First-principles data

| compound | symmetry | system | functional | result | experimental value |
|---|---|---|---|---|---|
| TaNbCN | P-6 | uniaxial strain ∥ [0001]: -1% | GGA-PBE | average Poisson strain 0.231 % | - |
| MnAu<sub>2</sub> | I4/mmm | (001)-plane biaxial strain: +1.6% | optB86b-vdW | density of electronic states g(E) within roughly 0.2 eV on either side of the Fermi level 0.348 states/eV per atom; ⟨v<sub>F</sub>⟩ 7.513 10⁵ m/s; spin polarization near E<sub>F</sub> -9.17 %; maximum site-projected spin moment 3.797 μB; strain energy per atom 3.310 meV atom⁻¹; average in-plane stress (tensile positive) 1.980 GPa | unstrained MnAu2 (tetragonal, I4/mmm): ordered moment = 3.04 μB (for Mn, 290 K) |